bare cubic TaN(100), distorted, C atom (bonded to 3 H and Al) of intact adsorbed AlMe2Cl, coverage 0.65 per nm² by r2SCAN ΔSCF on r2SCAN+rVV10 geometries (remark: not checked against measurements; the thin slab distorts; the surface is metastable, as it has a lower form; the slab is probably too thin, so it may be 0.4 eV off) → initial-state part of the C 1s shift (relative to C bonded to 3 H and Al in gaseous AlMe2Cl, after adding the adsorbate-free surface's work function) -0.45 eV